Simulation summary

[DFT (PBE)] antifluorite K2Se (111) surface, 12.9 Å film: calculated energy gap = 2.15 eV